Computed values

GaBNP (No. 156), -1.2% biaxial strain in the (0001) plane / GGA-PBEsol / a 3.140 Å / c-axis length 5.365 Å / ρ_calc 4.548 g/cm3 / average nearest-neighbour interatomic distance 1.764 Å / minimum first-shell distance around N 1.575 Å / d_max from N to its first coordination shell 1.575 Å
AlGa2P2Sb (No. 8), +2% biaxial strain in the (100) plane / r²SCAN / a 13.26 Å / unit-cell parameter b 4.099 Å / c-axis length 5.800 Å / ρ_calc 4.099 g/cm3 / average nearest-neighbour interatomic distance 2.425 Å / minimum first-shell distance around Sb 2.622 Å